Calculated properties

Calculations on the Zn<sub>Ga</sub> defect in Ti<sub>2</sub>GaC MAX phase (1 in 8) with PBEsol yield a lattice parameter a of 3.043 Å, a c-axis lattice parameter of 13.34 Å, a doped-site bond distance d<sub>avg</sub>, averaged over the 12 nearest neighbours of 2.928 Å and a volume change per atom of 0.116 %.
Calculations on the NbPt<sub>2</sub> (001) surface (Immm) (8.5 Å film) with LDA yield an E<sub>vac</sub> − E<sub>F</sub> of 5.55 eV.